Computed values

K2AuH5 (space group I4mm, tetragonal) by DFT-r2SCAN (remark: without LO-TO splitting) → highest Γ-point phonon frequency 2077 cm-1
ordered In0.5Ga0.5S (space group R3m, rhombohedral), uniaxial strain ∥ [0001]: +0.5% by HSE06+D3(BJ) (remark: without LO-TO splitting) → highest Γ-point phonon frequency 350 cm-1
Na4SiCN4 (space group C2/m, monoclinic) by DFT-PBEsol (remark: without LO-TO splitting) → highest Γ-point phonon frequency 1955 cm-1
Cu3Au-type TiPt3, external pressure of 12 GPa by DFT-r2SCAN (remark: without LO-TO splitting) → highest Γ-point phonon frequency 197 cm-1
Ti2C (space group P-3m1, trigonal) by DFT (LDA) (remark: without LO-TO splitting) → highest Γ-point phonon frequency 651 cm-1
K2NaRhI4Br2 (space group C2/m, monoclinic) by r²SCAN+D3(BJ) (remark: without LO-TO splitting) → highest Γ-point phonon frequency 244 cm-1
BaV2As2O11 (space group R-3m, rhombohedral), using the BaTa2As2O11 cell parameters by DFT-r2SCAN (remark: without LO-TO splitting) → highest Γ-point phonon frequency 899 cm-1
NbO (space group Pm-3m, cubic), biaxial ε∥ = +2%, (110) plane by DFT-r2SCAN (remark: without LO-TO splitting) → highest Γ-point phonon frequency 477 cm-1